Computed values

When the process e⁻ + Nb(SH)₂ → Nb(SH)⁻ + SH (DEA, gas phase) is calculated with r2SCAN-D4//ωB97X-D3(BJ) (remark: not checked against measurements; a ground state's spin is unsure), the thermodynamic threshold energy at 0 K is 2.95 eV.
We ran ωB97M-V//ωB97X-D3(BJ) on the gas-phase ion-pair formation e⁻ + GeF4(OMe2) → GeF4⁻ + Me2O⁺ + e⁻ (remark: not checked against measurements) and found that its thermodynamic threshold energy at 0 K is 8.71 eV.
We ran B2GP-PLYP-D3(BJ)//ωB97X-D3(BJ) on the gas-phase ion-pair formation e⁻ + WF5(OtBu) → WF5⁻ + OtBu⁺ (rearranged) + e⁻ (remark: not checked against measurements) and found that its thermodynamic threshold energy at 0 K is 7.91 eV.
We ran B2GP-PLYP-D3(BJ)//ωB97X-D3(BJ) on gas-phase formation of the bare Se⁺ ion via e⁻ + Se(NH₂) → Se⁺ + NH₂ + 2e⁻ (remark: not checked against measurements) and found that its thermodynamic threshold energy at 0 K is 12.31 eV.